Simulation summary

Calculations on WCl4 [C2/m] with optB86b-vdW yield a net magnetic moment μ of 0.00 μB/atom.